Computed values

- La2ZrTe4Se [Pnma]: HSE06 hybrid DFT calculated Eg (direct) 1.21 eV, calculated E_gap with SO coupling 0.94 eV
- Cr₂(TeO₃)₃ [P6₃/m]: HSE06 hybrid DFT calculated Eg (direct) 4.53 eV, calculated E_gap with SO coupling 4.34 eV
- ordered Ba₀.₈Sr₀.₂O [I4/m]: PBE0 calculated Eg (direct) 4.20 eV, crystal density 5.85 g/cm³, E_hull (compound itself excluded from the hull) 14 meV/atom
- Na₈Si₇O₁₈ [R-3m]: HSE06 hybrid DFT calculated Eg (direct) 6.65 eV
- Ba4Sn3O10 [Cmce]: HSE06 hybrid DFT calculated Eg (direct) 4.69 eV, calculated E_gap with SO coupling 4.66 eV
- Sr₂Pb₆La₄V₅S₂₂ [P-1]: HSE06 hybrid DFT calculated Eg (direct) 1.34 eV
- corundum-type Mg₄Ta₂O₉: HSE06 hybrid DFT calculated Eg (direct) 5.98 eV
- BiSbO₃ [P2₁/c]: r2SCANh calculated Eg (direct) 3.70 eV, calculated E_gap with SO coupling 3.27 eV, crystal density 7.46 g/cm³, E_hull (compound itself excluded from the hull) 58 meV/atom
- FeTiO₃ [P-1]: r2SCAN+U calculated Eg (direct) 2.06 eV
- Cu₃Ga₃Si₅P₈S₄ [C2]: HSE06 hybrid DFT calculated Eg (direct) 2.03 eV, crystal density 3.50 g/cm³, E_hull (compound itself excluded from the hull) 15 meV/atom
- MgNiO2 [R-3m]: r2SCAN+U calculated Eg (direct) 4.06 eV
- In4SnSe3S [Pa-3]: HSE06 hybrid DFT calculated Eg (direct) 1.81 eV